Within HSE06, ZrTiMoPd(110) surface (F-43m, No. 216) (4.5 Å film) is found to have an E_vac − E_F of 3.97 eV.
Within optB88-vdW, a (11-20) film of CaNbB4 (about 8 Å thick, with Mg for the outermost Ca) is found to have an E_vac − E_F of 4.58 eV.
Within vdW-DF-C09, AgCuZn2(11-20) surface (R-3m, No. 166) (5.5 Å film) is found to have an E_vac − E_F of 4.16 eV.
Within SCAN+rVV10, the (101) surface of TaAl (I41/amd) (10.7 Å film) is found to have an E_vac − E_F of 4.40 eV.
Within HSEsol, La2PdAs(001) surface (Cmcm, No. 63) (6.5 Å film) is found to have an E_vac − E_F of 2.98 eV.
Within r2SCAN, the (100) surface of Y2Pd2In (P4/mbm) (7.7 Å film) is found to have an E_vac − E_F of 3.12 eV.
MgScAu2(110) surface (Fm-3m, No. 225) (11.7 Å film) was studied in HSE12s, where its E_vac − E_F equals 3.90 eV.
Ti3MoAl2(10-10) surface (P-3m1, No. 164) (7.7 Å film) was studied in HSE06, where its E_vac − E_F equals 4.00 eV.
Within LDA, Sc5Ru4Ga(110) surface (P4/mmm, No. 123) (9.1 Å film) is found to have an E_vac − E_F of 3.88 eV.
Within HSE06, a neutral vacant selenium site (VSe) (site 1 of 4) in a sheet of Zr3TaSe8 (36-atom cell) is found to have an E_vac − E_F of 5.05 eV.
A (110) film of Ir4Rh4Ni (about 11 Å thick (on the ordered crystal's own axes)) was studied in HISS, where its E_vac − E_F equals 5.38 eV.
Cu3Au-type PtNi3(111) surface (8.3 Å film) was studied in PBEsol, where its E_vac − E_F equals 5.33 eV.
Cu2SiTe3(010) surface (Cc, No. 9) (6.2 Å film) was studied in PBEsol, where its E_vac − E_F equals 5.08 eV.
CuInSn(100) surface (P4/nmm, No. 129) (6.7 Å film) was studied in LDA, where its E_vac − E_F equals 4.50 eV.
Within PBEsol, a (110) film of TaAu2Cu (about 8 Å thick, with Pd for the outermost Au) is found to have an E_vac − E_F of 4.55 eV.
ScTiCu4Al2(110) surface (I4_1/amd, No. 141) (10.7 Å film) was studied in HSE06, where its E_vac − E_F equals 4.21 eV.